Simulation summary

When the (001) surface plane of NbGa intermetallic (I41/amd) (14.8 Å film) is calculated with r2SCAN+D3(BJ)-ATM, the specific surface energy is 2.58 J/m^2. When the (10-10) surface plane of Ga6P5As (P31m) (17.4 Å film) is calculated with PET-MAD-S 1.6+D3(BJ) (machine-learned potential), the specific surface energy is 0.94 J/m^2. We ran DFT (PBEsol) on the (100) surface plane of Ba2Au2Sn intermetallic (Immm) (9.5 Å film) and found that its specific surface energy is 0.63 J/m^2. When the (10-11) surface plane of RuIr3 intermetallic (P63/mmc) (9.6 Å film) is calculated with r2SCAN+SOC, the specific surface energy is 2.91 J/m^2. When the (11-20) surface plane of vanadium gold aluminum carbide (V4AuAlC2) (P-6m2) (4.3 Å film) is calculated with PET-MAD-S 1.6 (machine-learned potential), the specific surface energy is 2.69 J/m^2. When the (11-20) surface of Ni3Au2CuSn6 (P-31m) (3.5 Å film) is calculated with MACE-MPA-0 (machine-learned potential), the specific surface energy is 0.66 J/m^2. We ran PET-OMat-S (machine-learned potential) on the (100) surface of HgZnSeTe (Pmn21) (4.3 Å film) and found that its specific surface energy is 0.11 J/m^2. We ran BEEF-vdW on the (001) surface plane of CoPd2 intermetallic (Immm) (12.1 Å film) and found that its specific surface energy is 1.60 J/m^2. We ran r2SCAN meta-GGA on the (10-10) surface plane of Mg5Bi intermetallic (R32) (9.6 Å film) and found that its specific surface energy is 0.61 J/m^2. We ran optB88-vdW on the (11-20) surface of TiIrGe (P-6m2) (10.6 Å film) (remark: doubtful: it includes the strain energy of another functional's geometry) and found that its specific surface energy is 2.09 J/m^2. When the (010) surface plane of platinum nickel germanide (Pt5NiGe3) (Amm2) (11.5 Å film) is calculated with WC (remark: doubtful: it includes the strain energy of another functional's geometry), the specific surface energy is 1.53 J/m^2. We ran DFT (PBEsol) on the (110) surface plane of calcium lanthanum germanide (Ca3LaGe2) (Pmc21) (8.5 Å film) and found that its specific surface energy is 0.93 J/m^2. When the (100) surface of CaMg5La2 (I4/mmm) (9.9 Å film) is calculated with DFT (PBEsol) (remark: doubtful: the cells may differ in a second way, such as a distortion that only some of them made, so their differences needn't come from the stated change), the specific surface energy is 0.77 J/m^2. We ran DFT (PBEsol) on the (10-10) surface plane of rhodium nickel telluride (RhNi2Te6) (P-31m) (17.5 Å film) and found that its specific surface energy is 0.76 J/m^2. We ran WC on the (100) surface plane of Sr6Zn5Al intermetallic (Cmmm) (8.1 Å film) (remark: doubtful: it includes the strain energy of another functional's geometry) and found that its specific surface energy is 0.72 J/m^2. When the (001) surface plane of tantalum germanide (TaGe) (P213) (10.2 Å film) is calculated with r2SCAN+SOC (remark: doubtful: it includes the strain energy of another functional's geometry), the specific surface energy is 2.01 J/m^2. When the (110) surface of Sc3PdNi2 (P4/mmm) (9.0 Å film) is calculated with SCAN+rVV10 (remark: doubtful: it includes the strain energy of another functional's geometry), the specific surface energy is 1.54 J/m^2. When the (100) surface plane of MgAgZn2 intermetallic (I-4m2) (8.2 Å film) is calculated with DFT (PBEsol), the specific surface energy is 1.03 J/m^2. We ran r2SCAN meta-GGA on the (110) surface plane of NbAu4Ag intermetallic (P4/mmm) (8.1 Å film) and found that its specific surface energy is 1.32 J/m^2. We ran WC on the (100) surface plane of lanthanum ruthenium germanide (LaRu2Ge2) (I4/mmm) (8.5 Å film) (remark: doubtful: it includes the strain energy of another functional's geometry) and found that its specific surface energy is 2.00 J/m^2. We ran MACE-MPA-0 (machine-learned potential) on the (11-20) surface plane of potassium scandium oxide (KScO2) (P63/mmc) (8.0 Å film) and found that its specific surface energy is 0.87 J/m^2. When the (110) surface plane of B1 ZnO (9.1 Å film) is calculated with PBEsol+D3 (remark: doubtful: it includes the strain energy of another functional's geometry), the specific surface energy is 2.24 J/m^2. We ran r2SCAN meta-GGA on the (010) surface plane of sodium copper zirconium sulfide (Na2Cu2ZrS4) (C2/m) (5.5 Å film) and found that its specific surface energy is 0.74 J/m^2. When the (111) surface of Hf2Ru6C (Fm-3m) (18.3 Å film) is calculated with HISS (remark: doubtful: it includes the strain energy of another functional's geometry), the specific surface energy is 2.89 J/m^2. When the (010) surface plane of lanthanum cobalt nitride (LaCoN3) (C2/m) (4.0 Å film) is calculated with BLYP (remark: doubtful: it includes the strain energy of another functional's geometry), the specific surface energy is 0.55 J/m^2. As measured, V (bcc, Im-3m) has a mean surface energy of 2.5 J/m². We ran MEAM (force field) on the (111) surface plane of body-centered cubic V (12.0 Å film) and found that its specific surface energy is 2.72 J/m^2. When the (110) surface of Ti4MoIr5 (P4/mmm) (4.0 Å film) is calculated with DFT (PBEsol), the specific surface energy is 2.54 J/m^2. When the (001) surface plane of chromium bromide (CrBr2) (P42/mnm) (3.7 Å film) is calculated with r2SCAN+SOC, the specific surface energy is 0.24 J/m^2. We ran HSE06 hybrid DFT on the (11-20) surface plane of yttrium tantalum nitride (YTaN2) (P63/mmc) (7.9 Å film) (remark: doubtful: it includes the strain energy of another functional's geometry) and found that its specific surface energy is 2.35 J/m^2. We ran r2SCAN+SOC on the (110) surface plane of protactinium oxide (PaO2) (Fm-3m) (9.5 Å film) (remark: doubtful: it includes the strain energy of another functional's geometry) and found that its specific surface energy is 1.50 J/m^2. When the (100) surface plane of WPtNi intermetallic (I4mm) (6.8 Å film) is calculated with r2SCAN meta-GGA, the specific surface energy is 2.77 J/m^2. We ran HSE06 hybrid DFT on the (11-20) surface of PdNiF6 (R-3) (12.3 Å film) and found that its specific surface energy is 0.66 J/m^2.